Calculations on a complex of iron in an interstitial position and a substitutional gallium dopant in diamond cubic silicon (charge 0, spin 3/2, about C3v symmetry, nucleus: Fe with 9 Si at 2.44 to 2.80 Å and 1 Ga at 2.49 Å, part of the defect and with the most spin) with DD-PBE0 on HSE06 geometries yield a net spin on the atom (in its Voronoi cell) of 2.568 electrons.